* bare Ni(111), ordered monolayer of the thiol C11H24S (R-SH → RS* + ½ H2, R = undecyl): BEEF-vdW on rev-vdW-DF2 geometries (remark: not checked against measurements; a small difference, which magnifies errors) ΔE_rxn per additional molecule for a coverage change from 3.85 to 4.81 nm⁻² (exothermic if negative) -1.6 eV, ΔE_rxn per additional molecule for a coverage change from 4.81 to 5.50 nm⁻² (exothermic if negative) -2.0 eV
* SiH2I2(ad) → SiH2I(ad) + I(ad) on Co/Si-terminated CoSi(100) precovered with CO at 3.4 × 10¹⁴ cm⁻², 1.17 nm² cell: harmonic transition-state theory on rev-vdW-DF2 (remark: this method missed its lab check on clean surfaces' barriers; an adsorbed state may be short-lived) 200 °C forward rate constant, log10(k/s⁻¹) 7.9, 300 °C forward rate constant, log10(k/s⁻¹) 8.7, 400 °C forward rate constant, log10(k/s⁻¹) 9.3
* zircon-type HfSiO4, Co at the Hf position (CoHf), charge -1, spin 2, about C2v symmetry, nucleus: Co with 6 O at 2.03 to 2.12 Å, part of the defect and with the most spin: r2SCAN on HSE06 geometries Voronoi spin population of the atom 3.143 electrons
* S-adsorbed Rh(111) (θ = 16.1 S/nm², initially adsorbate-free surface), 0.75 nm² cell: r2SCAN+rVV10 (remark: a rebuilt layer, which a real surface needn't reach; r2SCAN+rVV10's magnetism here may be an artefact) broken backbonds per supercell 38